DFT results

Within DFT (r2SCAN), a (20-25)-oriented surface of Ta₆Zn₇ (R-3m) is found to have a surface formation energy of 2.41 J m⁻². Within DFT (r2SCAN), a (100)-oriented surface of Cs₂HfTe₃ (Cmcm) is found to have a surface formation energy of 0.16 J m⁻². Within r2SCAN+rVV10, a (001)-oriented surface of CuZnAuSiTe₄ (I-4) (remark: may be polar) is found to have a surface formation energy of 0.46 J m⁻². A (0001)-oriented surface of Sr₂PdGa₃ (P6/mmm) was studied in DFT (r2SCAN), where its surface formation energy equals 0.93 J m⁻². Within DFT (r2SCAN), a (101)-oriented surface of FeCoB (Fmmm) is found to have a surface formation energy of 2.68 J m⁻². The (100) surface of orthorhombic La2CoO4 (Cmce) was studied in DFT (r2SCAN) (remark: may be polar), where its surface formation energy equals 1.69 J m⁻². Within DFT (r2SCAN), a (010)-oriented surface of ZnBeGe₂N₄ (Pc) is found to have a surface formation energy of 1.97 J m⁻². A (010)-oriented surface of Ba₃Ag₃In (Cmcm) was studied in DFT (r2SCAN), where its surface formation energy equals 0.54 J m⁻². A (001)-oriented surface of AgMg₂GaTe₄ (I-42m) was studied in r2SCAN+rVV10, where its surface formation energy equals 0.53 J m⁻². The (201) surface of PdS (P42/mmc) was studied in DFT (r2SCAN), where its surface formation energy equals 0.78 J m⁻². A (110)-oriented surface of ordered In₀.₅Ga₀.₅N (I-42d) was studied in DFT (r2SCAN), where its surface formation energy equals 1.72 J m⁻². Within r2SCAN+rVV10, a (010)-oriented surface of PS₂ (P2₁) is found to have a surface formation energy of 0.17 J m⁻².